Calculated properties

monoclinic AlIn5As2Sb4 (space group No. 6), hafnium substituting for indium (Hf_In) (site 1 of 5), substitution level 1/10 by r2SCAN+rVV10 (remark: doubtful) => substitution energy 1.00 eV
(100)-oriented tetragonal NiCoLaP2 surface (space group No. 119), 7.6 Å thick film by r2SCAN+rVV10 (remark: doubtful: it includes the strain energy of another functional's geometry) => surface formation energy 1.58 J/m2